ωB97X-D3(BJ) predicts that the gas-phase protolysis AlH(CH3CH(CH3)O)(CH3) + H2 → AlH2(CH3CH(CH3)O) + CH4 has a newly formed Al–H bond distance in product 1 of 1.58 angstrom, a MBO of the newly formed Al–H bond in product 1 of 0.96, a q_Al (Hirshfeld, product 1) of 0.55 e, an interatomic distance R(H-C) of the newly created bond in the second product of 1.10 angstrom and a BO_Mayer(H–C) of the new bond in product 2 of 1.00.